Calculated properties

r2SCAN predicts that monoclinic Cs2SrNb2O7 (space group C2/m, #12) has a calculated band-gap energy of 2.16 eV.
r2SCAN predicts that cubic Fe2Al3Si (space group Fd-3m, #227) has a normalized volume derivative of the magnetic moment, (V/M)(dM/dV) of 4.24 and an incompressibility K of 134 GPa.
r2SCAN predicts that orthorhombic Zr5In3 (space group Cmmm, #65) has a small-sphere absorption in water over the 400–700 nm range of 16 μm²/μm³ and a small-sphere absorption in water over the 700–1350 nm range of 5.1 μm²/μm³.
r²SCAN+U gives AlCrUO6 (space group P-31c) a 3p orbital population per Al atom (occupied states) of 0.6, an aluminum 3p band centre (filled states only, valence band top at zero) of -4.74 eV, a 3d orbital population per Cr atom (occupied states) of 4.1, a chromium 3d band centre (filled states only, valence band top at zero) of -2.20 eV, a 6d orbital population per U atom (occupied states) of 1.6 and a uranium 6d band centre (filled states only, valence band top at zero) of -4.44 eV.
r²SCAN+rVV10 gives Hf2SbTe2 (space group R-3m) a plasma frequency of 3.39 eV, an rms band velocity at the Fermi level of 6.19 ×10⁵ m/s, a figure of merit ρ_0λ of 26.9 ×10⁻¹⁶ Ω m², a lowest Drude plasma frequency of 1.50 eV, a maximum plasma energy ħω_p of 4.02 eV and a product of resistivity and electron mean free path along the most favourable axis of 19.3 ×10⁻¹⁶ Ω m².
r2SCAN predicts that tetragonal TiRh4Al3 (space group P4/mmm, #123) has an average Bader charge of Ti of 1.53 e, an average Bader charge of Rh of -1.87 e and an average Bader charge of Al of 1.99 e.
r²SCAN+U predicts that triclinic MgAl2VO6 (space group P1, #1) has a 24 component of the elastic stiffness tensor in Voigt notation of 31.2 GPa, a 25 component of the elastic stiffness tensor in Voigt notation of -7.0 GPa, a 26 component of the elastic stiffness tensor in Voigt notation of -2.6 GPa, a 34 component of the elastic stiffness tensor in Voigt notation of 12.2 GPa, a 35 component of the elastic stiffness tensor in Voigt notation of -2.6 GPa and a 36 component of the elastic stiffness tensor in Voigt notation of -1.1 GPa.
r²SCAN+rVV10 predicts that triclinic Rb4HgP2S8 (space group P-1, #2) has a hole eff. mass (20° from [110]) of 0.91 m0, a hole eff. mass (22° from [1−10]) of 1.3 m0 and a hole effective mass perpendicular to the ab plane of 18 m0.
r2SCAN predicts that monoclinic Ca4AuAl (space group P21/m, #11) has an average Bader charge of Ca of 1.24 e, an average Bader charge of Au of -2.33 e and an average Bader charge of Al of -2.62 e.
r2SCAN gives monoclinic CuMgAs2O7 (space group P21/c, #14) an effective mass of holes at 4° to the ab-plane normal of 41 m0.
r2SCAN gives triclinic CoIrSe6 (space group P-1, #2) a real permittivity ε′ at 633 nm of 12 and an imaginary relative permittivity (2nk) at 633 nm of 17.
r²SCAN+rVV10 gives monoclinic K2Zr(C2O4)3·2H2O (space group C2/c, #15) a 2p orbital population per C atom (occupied states) of 1.9, a carbon 2p band centre (filled states only, valence band top at zero) of -6.42 eV, a 2p orbital population per O atom (occupied states) of 4.7 and an oxygen 2p band centre (filled states only, valence band top at zero) of -3.29 eV.
r2SCAN predicts that monoclinic CoZnSn (space group P21/m, #11) has a 5p orbital population per Sn atom (occupied states) of 3.1 and a barycentre of the filled part of the Sn 5p band referenced to the Fermi energy of -3.59 eV.
r2SCAN gives monoclinic LiAg3Ir2O6 (space group C2/m, #12) an average spin moment per Ir atom including induced moments of 1 Bohr magnetons.
r2SCAN gives tetragonal ScMg4 (space group I4/m, #87) a ħω_p (intraband, unscreened) of 4.63 eV, a lowest plasmon energy of 11.18 eV, a −Re(ε)/Im(ε) at a wavelength of 633 nm of 0.38, a solar absorptance of an opaque sample of 30 %, a fraction of daylight transmitted by a 10-nm-thick film of 23 % and a hyperbolic window width of 0.00 eV.
r2SCAN predicts that tetragonal Nb5Si2P (space group I4/mcm, #140) has a plasma frequency of 4.62 eV, an rms band velocity at the Fermi level of 5.07 ×10⁵ m/s, a figure of merit ρ_0λ of 12.1 ×10⁻¹⁶ Ω m², a lowest Drude plasma frequency of 4.48 eV, a maximum plasma energy ħω_p of 4.89 eV and a product of resistivity and electron mean free path along the most favourable axis of 11.5 ×10⁻¹⁶ Ω m².
r2SCAN gives LaCr2P2 (space group I4/mmm) a 11 component of the elastic stiffness tensor in Voigt notation of 161 GPa, a 12 component of the elastic stiffness tensor in Voigt notation of 32.6 GPa, a 13 component of the elastic stiffness tensor in Voigt notation of 62.7 GPa, a 33 component of the elastic stiffness tensor in Voigt notation of 119 GPa, a 44 component of the elastic stiffness tensor in Voigt notation of 51.3 GPa and a 66 component of the elastic stiffness tensor in Voigt notation of 54.5 GPa.
HSE06 gives monoclinic C5H6ClCrNO3 (space group Cc, #9) a calculated band-gap energy of 4.22 eV.
r2SCAN predicts that ScNiRuAl (space group Pmmm) has a hyperbolic window width of 0.00 eV and an interband ε_2 averaged over 800–2500 nm of 38.
r²SCAN+rVV10 gives orthorhombic KEuPS4 (space group Pnma, #62) an average QTAIM atomic volume of K of 22.0 Å^3, an average QTAIM atomic volume of Eu of 19.8 Å^3, an average QTAIM atomic volume of P of 9.8 Å^3 and an average QTAIM atomic volume of S of 30.9 Å^3.
HSE06 predicts that rhombohedral Rb2KPu3O12 (space group R-3m, #166) has a calculated direct gap E_g^dir of 2.56 eV.
r²SCAN+rVV10 predicts that tetragonal KCaAs (space group P4/nmm, #129) has an E(VB) − E(VB−1) of 0.00 eV.
r2SCAN predicts that tetragonal Ti2CoIr (space group P4/mmm, #123) has a Ti–Co nearest-neighbor distance of 2.59 Å and a Ti–Ir nearest-neighbor distance of 2.69 Å.
r²SCAN+rVV10 gives monoclinic AgMnTe3 (space group C2/c, #15) an Ag 4d PDOS at E_F (states/eV/Ag atom) of 0.052, a Mn 3d PDOS at E_F (states/eV/Mn atom) of 0.33, a Te 5s PDOS at E_F (states/eV/Te atom) of 0.018 and a Te 5p PDOS at E_F (states/eV/Te atom) of 0.50.
r2SCAN gives tetragonal Hf5ZrRu4 (space group P4/mmm, #123) a R at λ = 450 nm of 48 %, a R at λ = 550 nm of 52 %, a R at λ = 633 nm of 54 % and a R at λ = 650 nm of 54 %.
r²SCAN+rVV10 predicts that CsEuZnTe3 (space group Cmcm) has an average QTAIM atomic volume of Cs of 39.3 Å^3, an average QTAIM atomic volume of Eu of 20.0 Å^3, an average QTAIM atomic volume of Zn of 16.9 Å^3 and an average QTAIM atomic volume of Te of 48.3 Å^3.
r2SCAN gives tetragonal Y2NiAuAl6 (space group P4mm, #99) a density of states at the Fermi level with spin-orbit coupling of 0.35 per eV per atom.
r²SCAN shifted to the HSE06 gap predicts that NaReO4 (space group I41/a) has an ordinary refractive index at 589 nm of 1.99 and a real part of the refractive index for E ∥ c at 589 nm of 1.98.
r²SCAN+rVV10 predicts that triclinic C12H11FO4S (space group P-1, #2) has a DOS effective mass m_d* of the conduction band of 3.2 m0, a CB effective density of states at 300 K of 1.5e+20 per cm³, a ΔE to next CB of 0.13 eV, a m_h of 8.0 m0, a density-of-states mass m_d* for holes of 8.6 m0 and a hole effective density of states (Nv) at 300 K of 6.3e+20 per cm³.
r²SCAN+rVV10 predicts that orthorhombic Rb2CoSe2 (space group Ibam, #72) has a B_0 of 25 GPa.
r2SCAN predicts that monoclinic LiCuF3 (space group Cc, #9) has a calculated direct gap E_g^dir of 1.43 eV.
r²SCAN+rVV10 gives trigonal RbYCu2Sb2 (space group P-3m1, #164) an E_form of -0.65 eV/atom.